Calculated properties

formula; space group; case; method; remark; result
rutile SnO2; P42/mnm; Mg on Sn's site, charge 0, spin 1, about C2v symmetry, nucleus: Sn with 6 O at 1.99 to 2.18 Å, 2.18 Å from the atom with the most spin, mean of 2 alike; hybrid DFT (HSE06); -; "Voronoi spin population of the atom -0.006 electrons; s-orbital spin population in the atom's PAW sphere -0.003 electrons; p-orbital spin population in the atom's PAW sphere -0.006 electrons; d-projected spin magnetization within the atom's PAW sphere -0.003 electrons; f component of the site's PAW-sphere spin magnetisation 0.001 electrons"
layered hexagonal (held flat) AlN with Zn on 8.33% of the cation sites and Ta on 4.17% of the cation sites; -; stress-free, one quasi-random Al42Zn4Ta2N48 cell; HSE06 on r²SCAN+rVV10 geometries; not checked against measurements; relative energy with respect to the wurtzite phase 206.7 meV per formula unit
gas-phase reaction VMe4 → VMe3 + Me; -; -; r²SCAN-D4//PBE0-D3(BJ); -; bond dissociation energy at 298 K (as an enthalpy) 226.9 kJ mol⁻¹
gaseous BMe2(NMe3); -; name: dimethyl(trimethylamine)boron; ωB97M-V//ωB97X-D3(BJ); -; energy of the relaxed cation relative to the cation at the neutral geometry -0.92 eV